Simulation summary

- ZnTe (space group R-3m), sheet, 1 layer: r²SCAN+D3(BJ) CBM depth below vacuum 3.86 eV; vs experiment: ZnTe (zincblende, F-43m): electron affinity = 3.53 eV
- RbNa5As2 (space group Immm), (010) surface, 13.4 Å film: r²SCAN+D3(BJ) CBM depth below vacuum 2.25 eV
- wurtzite LiBr, (10-10) facet, 3.6 Å slab: PBEsol+D3 CBM depth below vacuum 1.94 eV
- MgPb2SSe2 (space group P3m1), (11-20) facet, 8.2 Å slab: HSE06 CBM depth below vacuum 3.06 eV
- VPt2SSe5, sheet: PBEsol (remark: doubtful) CBM depth below vacuum 4.79 eV
- LuHOSe (space group P21/m), (100) facet, 15.2 Å slab: N12-SX CBM depth below vacuum 2.33 eV
- PbCl2, film, in (001) orientation,, roughly 9 Å in thickness, outermost Cl sites occupied by F: HSE06@PBE CBM depth below vacuum 2.27 eV
- MgPbSnS3 (space group P3m1), (11-20) facet, 4.0 Å slab: LDA CBM depth below vacuum 3.22 eV